DFT results

Within PBEsol, a (11-20) slab of trigonal CaMg2AsSb (P3m1, No. 156) (d_slab = 9.0 Å) is found to have an E_vac − E_VBM of 4.4 eV.

The point defect Va_Ga[0] (site 1 of 2) in orthorhombic InCu3Ga4O8 (Pmm2, No. 25) (32 atoms per supercell) was studied in PBEsol (remark: doubtful), where its total spin moment per cell equals 0.241 Bohr magnetons and its largest single-site spin moment (m_max) equals 0.040 Bohr magnetons.

rhombohedral SrCaPtAl (R3m, No. 160) was studied in PBEsol, where its electronic density of states near the Fermi level (within about 0.2 eV) equals 0.764 states/eV per atom, its average v_F equals 4.314 10⁵ m/s, its arithmetic mean of the Voigt and Reuss shear moduli equals 7.87 GPa, its Young's modulus (Voigt–Reuss–Hill average) equals 21.62 GPa, its elastic tensor component C11 equals 59.17 GPa and its elastic tensor component C12 equals 42.76 GPa.

A (11-20) slab of rhombohedral Pb3CdS2Se2 (R-3m, No. 166) (d_slab = 6.2 Å) was studied in SCAN+rVV10, where its E_vac − E_VBM equals 5.1 eV.

NbTeSe (Cm) was studied in LDA, where its ΔE_f equals -0.7 eV per atom.

triclinic Ag4TeSeS6 (P1, No. 1) was studied in MS1 (remark: doubtful), where its hole conductivity effective mass (directional harmonic mean) equals 1.143 m₀.

A neutral As vacancy in ScAsSe (I4/mmm) (30-atom cell) was studied in HSE06, where its theoretical E_LUMO − E_HOMO equals 0.000 eV.

Within PBEsol, the (100) surface of CdZn2SSe2 (I-4m2) (10.0 Å film) is found to have a surface energy σ of 0.4 J/m2.

The point defect Na_Li[0] in cubic NaLi2Sb (Fm-3m, No. 225) (pure-element reservoirs, 32-atom supercell) was studied in MS0, where its formation enthalpy equals 0.6 eV.

The point defect Hg_In in monoclinic In2S2Se (C2/c, No. 15) (on 1 of 12 sublattice sites) was studied in PBEsol, where its substitution energy equals 2.1 eV.

The point defect Va_Mn[0] (site 2 of 2) in tetragonal Mn3Ge (I4/mmm, No. 139) (supercell of 32 atoms, under manganese-rich conditions) was studied in r2SCAN (remark: doubtful), where its formation enthalpy equals 1.1 eV.

Within r2SCAN, a neutral Fr vacancy in FrCdCl3 (Pm-3m) (40-atom cell) is found to have an avg. 1NN radial relaxation around the defect (+ outward, − inward) of 0.065 Å and a maximum displacement of a host atom from its unrelaxed position of 0.065 Å.